At the r2SCAN+rVV10 level, the nickel zirconium telluride NiZrTe₂ in Cmce, No. 64 shows a quadrupole coupling size (Zr) of 34.9 MHz and a highest NQR line (Zr) of 10.1 MHz.
According to DFT (r2SCAN), BaSr2Ag2 in P4/mbm has a quadrupole coupling size (Sr) of 26.9 MHz, a highest NQR line (Sr) of 4.49 MHz, a field gradient Vzz (Ag) of -4.72 ×10²¹ V/m² and a field gradient's asymmetry (Ag) of 0.98.
According to DFT (r2SCAN), Ba3Sr3InGa2 in P-62m has a quadrupole coupling size (Sr) of 15.9 MHz, a highest NQR line (Sr) of 2.58 MHz, a field gradient Vzz (In) of -6.43 ×10²¹ V/m², a field gradient's asymmetry (In) of 0.08, a quadrupole coupling size (In) of 120 MHz and a highest NQR line (In) of 20.0 MHz.
At the DFT (r2SCAN) level, intermetallic Y₄MgCo in F4̄3m, No. 216 shows a quadrupole coupling size (Co) of 54.5 MHz and a highest NQR line (Co) of 11.7 MHz.